First-principles data

Q: What does DFT-HSE06 give for Cu7Te [No. 225]?
A: The density of states within about 0.2 eV of the Fermi level is 0.318 states/eV per atom.

Q: What does DFT-PBEsol give for Mg3MoAs4 [No. 31] (remark: doubtful)?
A: The mean electronic relative permittivity is 14.45 and the long-wavelength refractive index (mean over directions) is 3.801.

Task: estimate the MACE-MPA-0 (machine-learned potential) result for SrZnSi [No. 194] (at the lattice parameters of BaZnSi) (remark: without LO-TO splitting).
Answer: highest zone-center phonon frequency 212 cm-1

Task: estimate the SevenNet-0 (machine-learned potential) result for Hf2Zr2CN3 [No. 164].
Answer: formation energy -1.50 eV/atom